clean (100) face of silicon with p(2×2)-ordered buckled dimers, band of the Si-Cl stretch of Cl bonded to Si (mixed with the motion of the slab's own bonds; one mode per cell) at the reacting site after the step HfCl4 → HfCl3* + Cl*, 1.2 nm² supercell
functional: rev-vdW-DF2
remark: the product may have lower forms
harmonic normal-mode frequency: 503 cm-1

alpha-alumina in No. 167, V_O–C_Al complex, charge +3, C1 symmetry, local vibrational mode: the 3rd highest of 3, mostly of atoms other than the defect's C
functional: PBEsol at r2SCAN's lattice
remark: its lab check passed, but had no case like this
mode frequency (harmonic): 1073 cm-1

hydroxylated monoclinic HfO2(-111) with terminal and bridging OH densities of 2.3 and 2.3 nm⁻² respectively, band of the Si-N stretch of N bonded to two C, Hf and Si (mixed with the skeletal bend at N bonded to two C, Hf and Si; symmetric Si-C stretch of CH3 bonded to Si; one mode per cell) at the reacting site after the step O-H* + SiMe2(NMe2)2 → O-SiMe2(NMe2)* + HNMe2, 1.3 nm² supercell
functional: r2SCAN+rVV10
remark: such values missed their lab check in r2SCAN+rVV10; the product may have lower forms
harmonic normal-mode frequency: 607 cm-1
harmonic wavenumber ν̃ of the deuterated analogue (D instead of H): 538 cm-1

α-quartz SiO2 in P3221, C on Si's site next to Ge on Si's site, charge +1, C1 symmetry, local vibrational mode: the highest of 2
functional: HSE06 at r2SCAN's lattice
remark: its lab check passed, but had no case like this
mode frequency (harmonic): 1567 cm-1

4H-silicon carbide, C_Si–C_Si complex, 4H polytype, charge +2, C1 symmetry, local vibrational mode: the 3rd highest of 4 found about its light atoms
functional: r2SCAN meta-GGA
remark: the structure may be metastable in r2SCAN; the structure changed as it relaxed; further local modes may be missing; may lie within the host's longitudinal optical band
mode frequency (harmonic): 997 cm-1
harmonic vibrational frequency with carbon-13 substituted for both of the defect's carbon-12 atoms: 977 cm-1

HfZrO4 in Pc, C on O's site next to C on O's site, polar orthorhombic phase, Hf and Zr in alternate (001) planes, charge +2, at a 3-fold site of O, C1 symmetry, local vibrational mode: the only one, mainly a stretch of C-C
functional: r2SCAN meta-GGA
remark: its lab check passed, but had no case like this
mode frequency (harmonic): 1897 cm-1
harmonic vibrational frequency with carbon-13 substituted for both of the defect's carbon-12 atoms: 1822 cm-1

(0001) facet of hexagonal wurtzite ZnO hydroxylated to 5.6 bridging OH sites per nm², band of the O-H stretch of OH bonded to Mo and Zn (one mode per cell) at the reacting site after the step O-H* + MoO2Cl2 → O-MoO2Cl* + HCl, 1.1 nm² supercell
functional: rev-vdW-DF2
remark: such values missed their lab check in r2SCAN+rVV10; the slab has an unscreened polarization field; the product may have lower forms
harmonic normal-mode frequency: 3614 cm-1

beta-silicon nitride, C_Si–Al_Si complex, charge -1, Cs symmetry, local vibrational mode: the highest of 2, in a phonon gap
functional: HSE06 at r2SCAN's lattice
remark: its lab check passed, but had no case like this
mode frequency (harmonic): 831 cm-1

wurtzite GaN in P63mc, interstitial F, charge -1, C3v symmetry, local vibrational mode: the highest of 4 found about its light atoms, mostly of atoms other than the defect's F
functional: HSE06 at r2SCAN's lattice
remark: further local modes may be missing
mode frequency (harmonic): 815 cm-1

H-terminated Ge(100)-(2×1) (one H per dimer atom), band of the Ge-H stretch of GeH bonded to three Ge (3 modes per cell) at the reacting site before the step Ge-H* + MoO2Cl2 → Ge-MoO2Cl* + HCl, 1.3 nm² supercell
functional: DFT (PBEsol)
harmonic vibrational frequency (intensity-weighted average): 1998 cm-1

Ru(0001) with no preadsorbed species, band of the C-H stretch of CH3 bonded to N (the higher in wavenumber of 2 such; 2 modes per cell) at the reacting site before the step NMe2* + H* → HNMe2 (earlier: HNMe2 dissociates at a bond to H), 1.0 nm² supercell
functional: r2SCAN+rVV10
remark: such values missed their lab check in r2SCAN+rVV10
harmonic vibrational frequency (intensity-weighted average): 2981 cm-1
anharmonicity-corrected wavenumber (Morse model): 2836 cm-1
harmonic wavenumber ν̃ of the deuterated analogue (D instead of H): 2178 cm-1